crystal; space group; theory; calculated bandgap Eg from the GLLB-SC potential [eV]
Cs8Zn3BeTi4O16; #5; GLLB-SC; 7.34